Calculated properties

We ran PBEsol ΔSCF on r2SCAN+rVV10 geometries on a surface O atom (bonded to Si, and to Sb of the adsorbate; 0.4 Å below the adsorbate-free surface's top heavy atom) beside the adsorbed product of the step O-H* + Sb(NMe2)3 → O-Sb(NMe2)2* + HNMe2 on SiO$_2$(101) (α-cristobalite, single SiOH: 4.9 nm⁻²) (areal coverage of 0.61 per square nanometer) (remark: its lab check passed, but had no case like this; the product may have lower forms; less sure, as electrons probably drifted into a level that the hole pulls down) and found that its O 1s binding energy (referenced to the vacuum level of the adsorbate-free surface, calibrated to one measured line) is 536.95 eV and its E$_B$(O 1s) − E$_B$(substrate O 1s) is -0.99 eV. When an O atom (bonded to H and O; accepting an H bond from N, donating an H bond to O) of intact adsorbed H2O2 on aminated m-HfO$_2$(001) (3.8 μ-NH$_2$ nm⁻², 3.8 μ-OH nm⁻²) (areal coverage of 0.95 per square nanometer) is calculated with HSE06 ΔSCF on r2SCAN+rVV10 geometries (remark: its lab check passed, but had no case like this; the surface is metastable, as it has a lower form; less sure, as electrons probably drifted into a level that the hole pulls down), the O 1s binding energy (referenced to the vacuum level of the adsorbate-free surface, calibrated to one measured line) is 537.96 eV and the E$_B$(O 1s) − E$_B$(substrate O 1s) is 3.26 eV.